Calculated properties

Crystal	Symmetry	Case	Functional	Result
Hf3TaSn2	P-3m1	on the lattice of Ti3TaSn2	GGA-PBEsol	density of states within about 0.2 eV of the Fermi level 0.483 states/eV per atom; shear modulus (Hill average) 71.49 GPa; Young's modulus (Hill average) 194.2 GPa; elastic constant C11 354.8 GPa; elastic constant C12 195.1 GPa; elastic constant C13 139.8 GPa
CoVAl	I4mm	-	DFT-LDA	density of states within about 0.2 eV of the Fermi level 0.960 states/eV per atom; mean Fermi velocity 2.023 10⁵ m/s
Ba2MgAgAl4	C2/m	+1.6% [010] uniaxial strain	optB88-vdW	density of states within about 0.2 eV of the Fermi level 0.699 states/eV per atom
SrMgPd2Si2	P-3m1	-	OFR2	density of states within about 0.2 eV of the Fermi level 0.409 states/eV per atom
Y3Pd2Mg	P4/mmm	-	r2SCAN+rVV10	density of states within about 0.2 eV of the Fermi level 0.643 states/eV per atom
Ti3MoSi4	Pm	-	OFR2	density of states within about 0.2 eV of the Fermi level 0.579 states/eV per atom
Au2CdGeTe4	I-42m	-	GAM	density of states within about 0.2 eV of the Fermi level 0.113 states/eV per atom
YTi2B2	I4/mmm	on the lattice of LaTi2B2	r²SCAN	density of states within about 0.2 eV of the Fermi level 0.789 states/eV per atom
Ti5Pb	Cmmm	+0.5% biaxial strain in the (001) plane	GGA-PBEsol	density of states within about 0.2 eV of the Fermi level 1.253 states/eV per atom; energy relative to the unstrained cell 0.182 meV/atom; mean in-plane stress, positive in tension 0.532 GPa
CrP	I41md	lattice fixed to that of VP	GGA-PBEsol	density of states within about 0.2 eV of the Fermi level 0.911 states/eV per atom; mean Fermi velocity 2.206 10⁵ m/s; largest spin moment on one atom 0.495 μB
SnSe	Pm-3m	lattice fixed to that of SnTe	WC	density of states within about 0.2 eV of the Fermi level 0.536 states/eV per atom; mean Fermi velocity 5.331 10⁵ m/s
ordered Ta0.5Nb0.5Te2	R3m	-	r2SCAN+D3(BJ)	density of states within about 0.2 eV of the Fermi level 0.702 states/eV per atom; shear modulus (Hill average) 27.48 GPa; Young's modulus (Hill average) 66.43 GPa; elastic constant C11 117.3 GPa; elastic constant C12 29.21 GPa; elastic constant C13 14.28 GPa
ZnGa3	P4/mmm	+0.5% uniaxial strain along [110]	AM05	density of states within about 0.2 eV of the Fermi level 0.397 states/eV per atom; mean Fermi velocity 11.84 10⁵ m/s
ZrIrGa5	P4/mmm	(001)-plane biaxial strain: +1%	GGA-PBEsol	density of states within about 0.2 eV of the Fermi level 0.396 states/eV per atom; mean in-plane stress, positive in tension 1.667 GPa
Nb6MoPd	I4/mmm	(110)-plane biaxial strain: -0.5%	SOGGA	density of states within about 0.2 eV of the Fermi level 0.769 states/eV per atom
RuZrVN2	R3m	-	GGA-PBEsol	density of states within about 0.2 eV of the Fermi level 0.802 states/eV per atom; spin polarisation near the Fermi level 0.43 %; largest spin moment on one atom 0.117 μB